r²SCAN run on La6Sn3O2 (111) (Cmmm) finished: surface formation energy = 0.7 J/m²